DFT results

Within DFT (PBEsol), cubic SnAl3 (#223) (fixed Zr3Sn cell) (remark: doubtful) is found to have a near-Fermi-level density of states (DOS, window half-width ≈ 0.2 eV) of 0.611 states/eV per atom.
Within DFT (PBEsol), hexagonal Co2Ge (under 10 GPa) is found to have a near-Fermi-level density of states (DOS, window half-width ≈ 0.2 eV) of 0.998 states/eV per atom.
Within rev-vdW-DF2, GeS (P63/mmc) is found to have a near-Fermi-level density of states (DOS, window half-width ≈ 0.2 eV) of 0.127 states/eV per atom and a relative energy E_rel (reference: Cmcm structure) of 97.48 meV/atom.
tetragonal ordered Zr1.5Ti1.5InC (#115) (+1.5% isotropic strain within the (001) plane) was studied in DFT (PBEsol), where its near-Fermi-level density of states (DOS, window half-width ≈ 0.2 eV) equals 0.678 states/eV per atom, its strain-induced change in total energy equals 7.378 meV/atom and its avg. in-plane stress (+ = tension) equals 4.580 GPa.
Within DFT (PBE), a sheet of TaS2 (+4% biaxial strain in its plane) is found to have a near-Fermi-level density of states (DOS, window half-width ≈ 0.2 eV) of 0.872 states/eV per atom, a strain-induced change in total energy of 47.83 meV/atom and an average in-plane stress (tensile positive) of 5.396 N/m.
orthorhombic Sn2AuSb2 (#21) (uniaxial strain ε = -0.75% along [100]) was studied in PBEsol+D3(BJ), where its near-Fermi-level density of states (DOS, window half-width ≈ 0.2 eV) equals 0.470 states/eV per atom.
Within GFN1-xTB (tight binding), hexagonal ordered Si0.5Ge0.5 (#194) is found to have a near-Fermi-level density of states (DOS, window half-width ≈ 0.2 eV) of 0.458 states/eV per atom, a Fermi velocity averaged over the Fermi surface of 6.481 10⁵ m/s, a G_VRH of 36.61 GPa, a polycrystalline Young's modulus (Hill) of 98.34 GPa and a relative energy E_rel (reference: I-4m2 structure) of 386.5 meV/atom.
orthorhombic MoPC (#25) was studied in DFT (PBEsol), where its near-Fermi-level density of states (DOS, window half-width ≈ 0.2 eV) equals 0.496 states/eV per atom.
Within vdW-DF-cx, CoN2 (P-3m1) (on the lattice of CoO2) is found to have a near-Fermi-level density of states (DOS, window half-width ≈ 0.2 eV) of 1.036 states/eV per atom and a Fermi velocity averaged over the Fermi surface of 2.856 10⁵ m/s.
Within DFT-LDA, hexagonal NbP (#194) (initialized in the wurtzite phase) is found to have a near-Fermi-level density of states (DOS, window half-width ≈ 0.2 eV) of 0.498 states/eV per atom and a relative energy E_rel (reference: I41md structure) of 520.3 meV/atom.
Within DFT (PBEsol), CoFeB (Ima2) (+1.6% biaxial strain in the (001) plane) is found to have a near-Fermi-level density of states (DOS, window half-width ≈ 0.2 eV) of 0.731 states/eV per atom, a DOS spin polarization near E_F of -26.13 %, a largest on-site spin moment of 1.990 Bohr magnetons and an avg. in-plane stress (+ = tension) of 7.090 GPa.
trigonal Al2LaGe2 (#164) (+0.75% isotropic strain within the (0001) plane) was studied in PBE+SOC, where its near-Fermi-level density of states (DOS, window half-width ≈ 0.2 eV) equals 0.363 states/eV per atom.
rhombohedral SnCd5 (#155) (-1% isotropic strain within the (0001) plane) was studied in DFT-LDA, where its near-Fermi-level density of states (DOS, window half-width ≈ 0.2 eV) equals 0.401 states/eV per atom.
Within DFT-LDA, cubic ZrCu (#221) (+3% isotropic strain within the (111) plane) is found to have a near-Fermi-level density of states (DOS, window half-width ≈ 0.2 eV) of 1.358 states/eV per atom, a Fermi velocity averaged over the Fermi surface of 3.021 10⁵ m/s and a strain-induced change in total energy of 17.20 meV/atom.
Within DFT (PBE), Sb2TiFeO6 (Pmm2) (remark: not the ground state) is found to have a near-Fermi-level density of states (DOS, window half-width ≈ 0.2 eV) of 0.224 states/eV per atom, a DOS spin polarization near E_F of -81.21 % and a largest on-site spin moment of 3.644 Bohr magnetons.
PrPt4In (F-43m) was studied in DFT (PBEsol), where its near-Fermi-level density of states (DOS, window half-width ≈ 0.2 eV) equals 1.718 states/eV per atom, its DOS spin polarization near E_F equals 71.60 % and its largest on-site spin moment equals 1.827 Bohr magnetons.
monoclinic Sn2Cu3Ni3 (#6) (applied [010]–[001] shear of +1.5%) was studied in DFT (PBE), where its near-Fermi-level density of states (DOS, window half-width ≈ 0.2 eV) equals 0.488 states/eV per atom.
Within DFT (PBE), AlSb (Cmcm) (+1.5% uniaxial strain along [010]) is found to have a near-Fermi-level density of states (DOS, window half-width ≈ 0.2 eV) of 0.415 states/eV per atom, a strain-induced change in total energy of 0.338 meV/atom and a uniaxial tensile stress (negative in compression) of 0.300 GPa.
Within DFT (PBEsol), cubic NiFeV6 (#200) is found to have a near-Fermi-level density of states (DOS, window half-width ≈ 0.2 eV) of 0.843 states/eV per atom.
Within LAK, fcc Pd is found to have a near-Fermi-level density of states (DOS, window half-width ≈ 0.2 eV) of 2.195 states/eV per atom, a Fermi velocity averaged over the Fermi surface of 2.592 10⁵ m/s, a G_VRH of 27.64 GPa, a polycrystalline Young's modulus (Hill) of 77.42 GPa, a C11 of 145.9 GPa and a C12 of 122.0 GPa. In experiments on Pd (Fm-3m), the shear modulus is 43 GPa (polycrystal, coarse-grained, fully dense), the Young's modulus is 117 GPa (99.5% purity), the C11 is 222.13 GPa (single crystal, 293 K, ultrasonic) and the C12 is 176.04 GPa (fcc, single crystal, 300 K, adiabatic).
tetragonal NbRuBa2O6 (#123) (+3% isotropic strain within the (110) plane) was studied in DFT-LDA, where its near-Fermi-level density of states (DOS, window half-width ≈ 0.2 eV) equals 0.383 states/eV per atom, its DOS spin polarization near E_F equals -5.82 %, its largest on-site spin moment equals 0.565 Bohr magnetons, its strain-induced change in total energy equals 23.59 meV/atom and its avg. in-plane stress (+ = tension) equals 9.707 GPa.
cubic NiVSi (#216) was studied in DFT (PBEsol), where its near-Fermi-level density of states (DOS, window half-width ≈ 0.2 eV) equals 1.345 states/eV per atom, its Fermi velocity averaged over the Fermi surface equals 1.307 10⁵ m/s, its DOS spin polarization near E_F equals 84.97 % and its largest on-site spin moment equals 0.760 Bohr magnetons.
orthorhombic AlNiCu (#47) was studied in DFT (PBEsol), where its near-Fermi-level density of states (DOS, window half-width ≈ 0.2 eV) equals 0.425 states/eV per atom, its Fermi velocity averaged over the Fermi surface equals 6.310 10⁵ m/s, its G_VRH equals 53.47 GPa, its polycrystalline Young's modulus (Hill) equals 140.9 GPa, its Hill-averaged Poisson ratio equals 0.318 and its longitudinal sound velocity v_l (polycrystalline) equals 5.811 km/s.
BaFeHfO4 (I4mm) was studied in DFT (PBEsol), where its near-Fermi-level density of states (DOS, window half-width ≈ 0.2 eV) equals 0.293 states/eV per atom, its DOS spin polarization near E_F equals -66.23 % and its largest on-site spin moment equals 2.226 Bohr magnetons.
orthorhombic VTi2HfSi4 (#25) was studied in DFT (PBE), where its near-Fermi-level density of states (DOS, window half-width ≈ 0.2 eV) equals 0.564 states/eV per atom.
Within DFT (PBEsol), tetragonal Sr2NaCBr (#99) is found to have a near-Fermi-level density of states (DOS, window half-width ≈ 0.2 eV) of 0.320 states/eV per atom.
Nb3W2Mo (P3m1) (+1.6% uniaxial strain along [11-20], other dimensions held) was studied in DFT (PBE), where its near-Fermi-level density of states (DOS, window half-width ≈ 0.2 eV) equals 0.680 states/eV per atom, its strain-induced change in total energy equals 3.870 meV/atom and its uniaxial tensile stress (negative in compression) equals 4.947 GPa.
Within DFT (PBEsol), hexagonal ZrBaSe3 (#194) (fixed BaZrS3 cell) is found to have a near-Fermi-level density of states (DOS, window half-width ≈ 0.2 eV) of 0.266 states/eV per atom.
Within DFT-LDA, cubic FeAs (#216) is found to have a near-Fermi-level density of states (DOS, window half-width ≈ 0.2 eV) of 0.804 states/eV per atom and a Fermi velocity averaged over the Fermi surface of 3.582 10⁵ m/s.
Within PBEsol+D3(BJ), BaGa2Al2 (Imm2) is found to have a near-Fermi-level density of states (DOS, window half-width ≈ 0.2 eV) of 0.252 states/eV per atom.
NiAs-type MoN (#194) (+3% isotropic strain within the (0001) plane) was studied in vdW-DF-cx, where its near-Fermi-level density of states (DOS, window half-width ≈ 0.2 eV) equals 0.506 states/eV per atom and its Fermi velocity averaged over the Fermi surface equals 6.421 10⁵ m/s.
trigonal TaSnTiS6 (#156) was studied in PBE+D3(BJ), where its near-Fermi-level density of states (DOS, window half-width ≈ 0.2 eV) equals 0.272 states/eV per atom.